Computed values

- Mn2Ni4Zn3 in C2/m, (001) surface, 14.7 Å film: r2SCAN meta-GGA magnetic moment 0.94 μB per atom
- IrCo in I41/amd, tetragonal: HISS magnetic moment 1.03 μB per atom